Calculated properties

[PET-OMat-S (machine-learned potential)] ZnSnN2 (space group P3m1, No. 156): volume = 14 Å³ per atom
[PBE] NaSc2CuO4 (space group C2/m): lattice constant a = 12.65 Å, lattice constant b = 3.262 Å, lattice constant c = 5.520 Å, density = 3.860 g/cm³, mean distance to the nearest neighbour = 1.992 Å, β of the conventional cell = 114.8 °